| formula | symmetry | case | functional | remark | energy barrier for dissociating gaseous CO on the surface from a machine learning force field (MLFF), with structures optimised by the same model [eV] |
|---|---|---|---|---|---|
| Ni4Co4Fe | I4/mmm | (301) facet | PET-MAD, on structures that it relaxed and DFT didn't | on (301), with the saddle 0.34 eV below the gas | 0.00 |